Simulation summary

1. Al6CoNb4Pt (P-3m1, #164): MACE-MPA-0 (machine-learned potential) transverse elastic wave velocity in the polycrystal 3.561 km/s, Debye temperature from elastic constants 473.0 K
2. Nb3S4 (P63/m), Ag substituting for Nb, 1 in 12: optB88-vdW (remark: doubtful: it includes the strain energy of another functional's geometry) substitution energy 3.0 eV